Simulation summary

| Compound | Symmetry | Functional | Volume per atom [Å³/atom] |
|---|---|---|---|
| InW2N5 | P-3 | r2SCAN | 15.9 |
| IrCu$_{3}$O$_{5}$ | P2$_{1}$, #4 | r2SCAN | 10.2 |